Formula  Case  Method  Shortest O–Ir interatomic distance [angstrom]  Bader charge of the O solute [e]  GB expansion along the plane normal, referenced to the clean GB [angstrom]
O at the Σ9 (221)[1-10] symmetric tilt grain boundary in fcc Ir  substituting for Ir, 2.25 solute atoms per nm²  r2SCAN  2.02  -0.83  -0.02